Simulation summary

Formula; Space group; System; Functional; Remark; Result
TiCl4 adsorbate on θ-TaN(0001) with 100% NH occupancy of the next N layer sites; -; not dissociated, surface concentration 1.12E14 cm-2; r2SCAN+rVV10; an idealized termination; "Q_Bader(adsorbate), net -0.48 e; ΔΦ_ads 2.02 eV; modulus of the adsorbate's Hirshfeld-projected spin magnetic moment 0.53 μB"
wurtzite-type GaN; -; stress-free, uniform polarization reversal through the layered hexagonal structure; DFT (r2SCAN); not checked against measurements; ferroelectric switching barrier 495.4 meV per formula unit
chlorine-terminated Si(001)-2×1 surface with SB steps in the rebonded configuration; -; reaction SiH3(g) + Cl* → SiH3Cl(g) (abstraction by a radical) at a surface Si atom that is rebonded to a step, cell cross-section 4.73 nm² parallel to the surface; HSE06-D3(BJ)//r2SCAN+rVV10 with a CCSD(T) cluster correction; "r2SCAN+rVV10 missed its lab check on barriers; a barrierless path may exist"; overall energy barrier including desorption (largest rise from any state to a later one) 0.41 eV
Si27C18O45H54 model of organosilicate glass (SiCOH) with a methyl-to-silicon ratio of 2:3; -; reaction Si-CH3 + HF → Si-F + CH4 of one molecule with one Si-CH3 bond, at a typical Si–C linkage of 1.84 Å, target Si bonded to 3 O and 1 C, leaving C to 3 H and 1 Si, with Si–C–X angles of 110°, 111° and 111°; r2SCAN+rVV10; the glass is a bond-switching model; "zero-point shift in the energy of the molecular precursor state at the bond (free gas and empty glass as reference) 0.08 eV; zero-point correction to E_TS, with the free gas and the empty glass as reference -0.02 eV; zero-point contribution to the reaction energy (referenced to the isolated molecule and the empty glass, by-product in the gas phase) 0.04 eV"
amorphous In-Ga-Zn oxide (In:Ga:Zn = 1:2:1); -; Ga atom (bonded to 5 O at 1.84 to 2.22 Å), defect-free, quenched sample 3; HSE06 on r2SCAN geometries; "such values missed their lab check; a learned potential made the glass"; ⁷¹Ga quadrupole coupling constant (C_Q) 18.5 MHz
gas-phase reaction SnCpCl3 → SnCpCl2 + Cl; -; -; a collision-limit estimate on r2SCAN-D4//PBE0-D3(BJ); not checked against measurements; "upper-limit estimate of log10(k_∞ / s⁻¹) at T = 200 °C -19.5; upper-limit estimate of log10(k_∞ / s⁻¹) at T = 300 °C -13.0; upper-limit estimate of log10(k_∞ / s⁻¹) at T = 400 °C -8.5"
densified amorphous SiO2; -; one triplet O2 molecule, at one cell's bottleneck, in a ring of 7 Si and 7 O atoms, centred 1.87 Å from the nearest atom of the undisturbed glass, closest contact O to O 2.36 Å; PBE0-D3(BJ) on r2SCAN+rVV10 geometries; "not checked against measurements; the glass is a bond-switching model; the search can miss sites where the gas takes an electron or reacts"; "overall permeation barrier along the optimal minimum-energy path (MEP) through the glass, referenced to the isolated gas species 2.15 eV; E_a for diffusion (highest transition state on the easiest route through the glass vs. the most stable site) 1.91 eV"
abstraction NiCl2(g) + H(g) → NiCl(g) + HCl(g); -; -; r2SCAN-D4//ωB97X-D3(BJ); "the same calculation in ωB97M-V missed its lab check on activation energies; the saddle lies below the separated products"; ΔH‡(298 K) relative to separated reactants on the doublet surface -162.0 kJ/mol
restructured a-HfO2 with F after substituting 2 F for each of 5.0 O atoms per nm²; -; reaction O(surface) + 2 HF(g) → 2 F(surface) + H2O(g), simulation cell with a 1.20 nm² cross-section parallel to the surface; rev-vdW-DF2//r2SCAN+rVV10; "not checked against measurements; a rebuilt layer, which a real surface needn't reach; one patch of a glass that a learned potential made"; "coverage-averaged reaction energy, 0 → this coverage -1.33 eV; mean reaction energy between 3.3 nm⁻² and this coverage -1.07 eV"
gas-phase GeHFCl2 fragmenting into GeHCl2 and atomic fluorine; -; -; r2SCAN-D4//ωB97X-D3(BJ); not checked against measurements; dissociation energy at 0 K 5.18 eV
interfacial C in the Ir(111)/Ta-TaN(0001) coincidence interface (Ta-terminated TaN, WC structure type); -; A = 1.02 nm² per solute, coincidence lattice of 16:13 surface meshes, azimuthal rotation 13.9°, TaN strained by 2.7% and 2.7%; DFT (r2SCAN); "this method missed its lab check; an idealized interface, with no sites tried inside the TaN; the host has moments that may be an artifact; the conductor would break within itself first"; "free-surface minus interface segregation energy per solute atom (Rice-Wang, negative = embrittling), with the solute on the TaN fracture surface -1.33 eV; change in work of separation per unit area, solute on the TaN fracture surface -0.21 J/m²"
O vacancy in a stack of amorphous HfO2 sandwiched between Ti3AlC(001) electrodes; -; distance to the outermost electrode plane 1.8 Å, interface 1, neighbours: 1 Al, 2 Hf, sheet density 7.2×10¹³ cm⁻²; DFT (PBEsol); "one site in one model; the oxide holds a little charge at the Fermi level; only its sign was checked against measurements"; electron injection barrier shift (positive = EWF increase) -0.01 eV
gas-phase reaction CH3CHCHCCH → CH2CHCHCCH + H; -; -; rev-vdW-DF2//PBE0-D3(BJ); -; enthalpy change for the reaction at 298 K 335.7 kJ/mol
cubic diamond (C); -; substitutional Gd; hybrid DFT (HSE06); -; "minimum Gd–C interatomic distance in charge state +2 1.93 angstrom; off-center displacement of Gd (charge state +2) 0.34 angstrom; minimum Gd–C interatomic distance in charge state +1 1.91 angstrom; off-center displacement of Gd (charge state +1) 0.31 angstrom; minimum Gd–C interatomic distance in charge state 0 1.94 angstrom; off-center displacement of Gd (charge state 0) 0.30 angstrom"
gas-phase reaction TaCl4(NHiPr) → TaCl4 + NHiPr; -; -; CCSD(T)//PBE0-D3(BJ); not checked against measurements; bond-breaking enthalpy at 298 K 346.9 kJ/mol
amorphous phase of In-Ga-Zn-O with 1:3:2 cation stoichiometry; -; "In atom (neighbours O at 2.05, 2.12, 2.13, 2.17 and 2.29 Å; nearest metal Ga at 3.06 Å; 5.7 Å from the defect) at an O vacancy (charge +1; the missing O was bonded to 2 Ga and 2 Zn; nearest metals Zn at 1.4 Å, Ga at 1.8 Å, Zn at 2.3 Å, Ga at 2.3 Å and Ga at 3.4 Å)"; HSE06 on r2SCAN geometries; "not checked against measurements; a learned potential made the glass; this method's Ga and In couplings were 30 to 70% too small in two measured radicals; the isotropic part lacks core polarization; this form is never the stable one in HSE06"; "¹¹⁵In Fermi contact hyperfine coupling 23.9 MHz; A_min(¹¹⁵In) (hyperfine principal value of smallest magnitude) 23.6 MHz; ¹¹⁵In hyperfine coupling tensor principal component (intermediate in magnitude) 23.8 MHz; largest-magnitude principal value of the ¹¹⁵In hyperfine tensor 24.3 MHz"
pristine Ru(0001); -; "C atom (bonded to 3 H and Al, and to Ru of the surface; C-Al 2.11 Å, C-surface Ru 2.34 Å) of intact adsorbed AlMe3, at a coverage of 0.99/nm²"; r2SCAN ΔSCF on r2SCAN+rVV10 geometries; "its lab check passed, but had no case like this; at best metastable, as a reacted form is lower"; E_B(C 1s) (E_F = 0, calibrated to one experimental line) 283.98 eV
bare Cu(111) surface; -; "reaction RuO4 → RuO3* + O* at a full inhibitor layer of ethanol (bound by EtOH → C2H5O* + ½ H2; 4.7 per nm²), cell footprint 1.48 nm²"; optB88-vdW//r2SCAN+rVV10; "not checked against measurements; from a constrained structure, not a true saddle; the inhibitors move aside, over an unknown barrier"; "transition-state energy referenced to the reactants at infinite separation -2.42 eV; ΔE‡ (from the adsorbed state) 0.09 eV; change in transition-state energy on inhibition, inhibited minus uninhibited, most favourable site on each surface -0.53 eV"
amorphous Ga-Zn-O with Ga:Zn = 1:1; -; "H atom (neighbours Ga at 1.62 Å (which has 3 O), Zn at 1.93 Å (3 O); nearest O at 2.77 and 2.92 Å) at an O vacancy holding one H (charge 0; as H on metal; the missing O was bonded to 2 Ga and 1 Zn; nearest metals Zn at 1.8 Å, Ga at 1.9 Å, Ga at 2.1 Å, Zn at 3.4 Å and Ga at 3.5 Å)"; LAK on r2SCAN geometries; "not checked against measurements; a learned potential made the glass; this form is never the stable one in HSE06"; "isotropic part of the ¹H hyperfine tensor 65.8 MHz; principal value of A(¹H) with the smallest magnitude 57.8 MHz; ¹H hyperfine coupling tensor principal component (intermediate in magnitude) 60.0 MHz; principal value of A(¹H) with the largest magnitude 79.6 MHz"
AlMe2(OiPr) adsorbed on bare InP(110); -; coverage 0.68 per nm², intact; r2SCAN+rVV10; "this method missed its lab check; counts from the monomer, though the vapour can be largely dimers"; E_slab+ads − E_slab − E_ads,free -1.96 eV
aqueous cleavage of the Si-F bond of Si(OSiH3)2(OH)-F (a cluster model of fluorinated SiO2) by OH⁻; -; associative alternative to the lowest reaction path identified, at 1 M etchant with 3 more explicit waters; ωB97M-V/C-PCM//B3LYP-D4; this method missed its lab check; largest free energy barrier at 25 °C measured from the reactants or any preceding minimum 57.9 kJ/mol
SiC; P63mc; cleavage on the (0001) plane, 4H polytype, cut between atomic planes 1.89 Å apart, with Si outermost on one side and C on the other; DFT (r2SCAN); on a k-mesh that may miss the band edges; "calculated bandgap at a rigid opening displacement of 1.05 Å 0.94 eV; calculated bandgap at a rigid opening displacement of 1.4 Å 0.65 eV; calculated bandgap at a rigid opening displacement of 1.9 Å 0.79 eV; calculated bandgap at a rigid opening displacement of 2.6 Å 0.52 eV; calculated bandgap at a rigid opening displacement of 3.6 Å 0.32 eV"
gadolinium-doped Al0.67Sc0.33N, rocksalt phase, doping level 12.5% of cation sites; -; fully relaxed, single Al26Sc16Gd6N48 SQS; DFT (r2SCAN); not checked against measurements; cell parameter a 4.391 angstrom
amorphous phase of In-Ga-Zn-O with 5:1:3 cation stoichiometry; -; "O atom (bonded to 2 In and 2 Zn; to 1 In and 2 Zn without the defect; 2.61 Å from the defect) at an O vacancy holding one H (charge +1; as H on metal; the missing O was bonded to 3 In and 1 Zn; nearest metals Zn at 1.6 Å, In at 2.1 Å, In at 2.6 Å, Zn at 3.0 Å and In at 3.0 Å)"; LAK on r2SCAN geometries; "such values missed their lab check; a learned potential made the glass"; ¹⁷O quadrupole coupling constant (C_Q) -2.07 MHz
SiMe3(OMe) adsorbed on Ir(111), with a quarter layer of O in fcc hollows (2×2); -; coverage 0.98 per nm², intact; r2SCAN+rVV10; a bond of the surface opens; "energy cost of deforming the surface to its adsorbed geometry 0.19 eV; adsorbate deformation energy 0.12 eV; interaction energy of adsorbate and substrate frozen in their adsorbed geometries -1.22 eV; non-local van der Waals contribution to the adsorption energy -0.68 eV"
amorphous WO3 with 4.1 OH/nm² (model of the native oxide on W); -; "bis(ethylcyclopentadienyl)ruthenium adsorbed on a full inhibitor layer of butylphosphonic acid (bound by BuPO3H2 + OH* → PC4H10O3* + H2O; 1.4 per nm²), cell footprint 1.46 nm²"; r2SCAN+rVV10; "not checked against measurements; its electronic state is in doubt; one patch of a glass that a learned potential made"; molecular ΔE_ads (negative for binding) -0.95 eV
Cl-loss channel forming InCl2(AsH3)⁻ in DEA to gaseous InCl3(AsH3); -; -; CCSD(T)//ωB97X-D3(BJ); not checked against measurements; thermochemical threshold at 0 K 0.73 eV
gaseous CH3CH2NHCH3; -; -; PBE0-D3(BJ); -; "r_min(C–H) 1.090 angstrom; largest C-H bond distance 1.10 angstrom; C-C distance 1.51 Å; d_C-N 1.45 angstrom; d_N-H 1.01 angstrom"
loss of one H atom from adsorbed AlH(CH3)Cl to the Al/Ir-terminated IrAl(110) surface, leaving Al(CH3)Cl* and H*; -; -; r2SCAN+rVV10//rev-vdW-DF2; "the same calculation in rev-vdW-DF2 missed its lab check; no saddle was found on the path"; apparent activation energy along the proposed path, relative to the reactant in the gas phase -3.21 eV
gas-phase dissociative ionization e⁻ + CMe4 → tBu⁺ + CH3 + 2 e⁻; -; parent molecule: neopentane; CCSD(T)//ωB97X-D3(BJ); -; thermochemical threshold at 0 K 10.51 eV
formation of rearranged SiH3O⁺ from SiH3OO⁺ by O-atom loss in the gas phase; -; parent molecule: silylperoxyl radical; ωB97M-V//ωB97X-D3(BJ); "not checked against measurements; the ion is at best metastable"; reaction energy for dissociation at 0 K -0.61 eV
gas-phase reaction ScBr3 + HCOOH → Sc(HCOO)Br2 + HBr; -; -; PBE0-D3(BJ)//ωB97X-D3(BJ); "the same calculation in ωB97M-V missed its lab check on activation energies; the saddle lies below the separated products"; activation enthalpy at 298 K relative to the separated reactants on the singlet surface -63.3 kJ/mol